First-principles data

r2SCAN gives CaPdCuP2 (I-4m2) a formation energy of -0.81 eV/atom.